Calculations on CoNi5RuPt5 (Pmmm) with r2SCAN yield a formation energy from the elements of -0.1 eV atom⁻¹.
With r²SCAN+rVV10, we obtain for BaSrIr (F-43m, No. 216) a formation energy from the elements of -0.1 eV atom⁻¹.
With r2SCAN, we obtain for the (112) surface of Ni2Cu2Zn3Sn (P-4m2) (remark: on (112), next to Ni) a ΔE‡_diss(H2*, r²SCAN) of 0.07 eV and a r2SCAN transition-state energy for H2 dissociation of -0.11 eV.
With r2SCAN, we obtain for Na3BO3 (trisodium orthoborate) (P21/c, No. 14) a formation energy from the elements of -2.1 eV atom⁻¹.
Calculations on Ag in an interstitial position in CaB2O4 (calcium metaborate) (P63, No. 173) with r²SCAN, against HSE06's band edges yield a donor energy level below the bottom of the conduction band of 2.03 eV, an acceptor transition level relative to the valence band maximum of 5.93 eV and a depth ΔE of the deepest defect level from the closer of E_c and E_v of 2.03 eV.
With r2SCAN, we obtain for Zr7N8 (Cmcm, No. 63) a mean atomic volume of 13 A^3/atom.
With HSE06, we obtain for Na3Be2ZnP3 (P-62m, No. 189) a calculated minimum direct band gap of 1.37 eV.
With r²SCANh, we obtain for Mg15InSn15BP32 (P1) a formation energy from the elements of -0.4 eV atom⁻¹.